Computed values

Task: estimate the DFT-PBEsol result for MoCoSi (F-43m).
Answer: lowest optical phonon at the zone centre (negative if imaginary) 275.8 cm⁻¹